Task: estimate the r2SCAN result for F at the Σ13 (431)[-111] symmetric tilt grain boundary in bcc Mo (one solute atom per 1.01 nm²) (remark: this method missed its lab check).
Answer: E_seg,min (from a bulk Mo substitutional site, negative if bound) -2.42 eV